Computed values

- tetragonal bismuthyl iodide: GW (G0W0 from PBE) calculated bandgap 2.46 eV; vs measured: band gap = 1.76 eV
- trigonal Sn₃TiS₃Se₅ [P3m1]: vdW-DF-cx (remark: doubtful: the gap is so narrow that the bands may be inverted) conduction-band effective mass 0.76 mₑ
- monoclinic WMoB₈ [C2/m], +1.2% strain applied along the [001] axis: PET-MAD-S 1.6 (machine-learned potential) strain energy Es 2.818 meV per atom, applied uniaxial stress (σ > 0 for tension) 8.735 GPa
- tetragonal SnHfSi₂O₈ [I4̄m2]: DFT (PBE) V/N 11.1 Å³ per atom
- monoclinic Ti₃GeO₈ [Pm]: hybrid DFT (HSE06) calculated bandgap 4.59 eV
- Ba3Ni2O5F2 [I4/mmm]: PBE+U lattice parameter a 3.942 angstrom, lattice constant c 23.25 angstrom
- monoclinic RbCsCl₈ [Pc], (100) biaxial strain, ε = +0.75%: MACE-MPA-0 (machine-learned potential) V/N 35.1 Å³ per atom
- Sc₂SeTe₂, nanosheet, uniaxially strained in-plane by +3%, normal to a shortest lattice vector, remaining dimensions unchanged: hybrid DFT (HSE06) electron affinity χ 4.31 eV
- tetragonal Al₄BaSi₃ [P4/mmm]: SevenNet-l3i5 (machine-learned potential) C44 9.39 GPa, Poisson's ratio (Voigt–Reuss–Hill average) 0.400, polycrystalline longitudinal sound velocity 3.845 km s⁻¹, polycrystalline transverse sound velocity 1.573 km s⁻¹, θD from elastic constants 190.3 K
- Mg2Zn2SeTe3 [Fmm2]: DFT (r2SCAN) calculated Eg (direct) 2.042 eV
- hexagonal NbTa₂N₃ [P6̄2m]: DFT (PBEsol) DOS near EF (about ±0.4 eV) 0.111 states/eV per atom
- rhombohedral TiLi₈O₆ [R3̄]: SevenNet-0 (machine-learned potential) V/N 8.5 Å³ per atom
- trigonal Ti₆C₅N [P3̄m1]: DFT (PBEsol) formation energy from the elements -1.11 eV/atom
- cubic NbW [Pm3̄m], at 8 GPa: DFT (PBEsol) (remark: without LO-TO splitting) highest Γ-point phonon frequency 250 cm⁻¹
- GeSi5N8 [Pm], -1.5% biaxial strain in the (001) plane: DFT (PBEsol) calculated Eg (direct) 4.225 eV
- hexagonal ReW₃S₈ [P6̄m2], at 1.5 GPa: PBE+D3(BJ) V/N 16.9 Å³ per atom